First-principles data

amorphous Al2O3 sandwiched between TiN(001) electrodes with 5.2 additional O atoms/nm², Al atom (bonded to 4 O at 1.76 to 1.87 Å; bonded to the added O; 3.2 Å into the amorphous Al2O3 from the electrode's outer plane) at interstitial O (2.1 Å into the amorphous Al2O3 from the electrode's outer plane) in a stack
functional: LAK ΔSCF on r²SCAN geometries
remark: atoms' shifts narrowly missed their lab check; one small model of the interface; the stack has a lower, rebuilt form; includes a wider rearrangement of the stack; atoms move off their sites; the shift's zero is unsure by a few tenths of an eV; the frozen core made Al's shifts 12% off in test molecules
Al 2p core-level shift relative to the mean binding energy 3 to 5.5 Å from the metal in defect-free amorphous Al2O3: 0.26 eV

alpha-Al2O3 in R-3c, Pt on Al's site, charge -3, atom: Al with 6 O at 1.77 to 2.24 Å, 3.0 Å from the defect
functional: HSE06 ΔSCF on r²SCAN geometries
remark: such values missed their lab check, which had only other elements
binding-energy shift of the Al 2p photoemission peak from its position in the defect-free material: -1.42 eV

wurtzite AlN in P63mc, no. 186, magnesium-for-aluminum substitution (Mg_Al), charge -1, atom: Al with 4 N at 1.84 to 1.91 Å, 3.1 Å from the defect
functional: r²SCAN ΔSCF
remark: such values missed their lab check, which had only other elements
binding-energy shift of the Al 2p photoemission peak from its position in the defect-free material: -0.64 eV
Al 2p initial-state CLS vs. defect-free bulk: -0.63 eV
final-state relaxation contribution to the Al 2p BE shift from the perfect-lattice value: -0.01 eV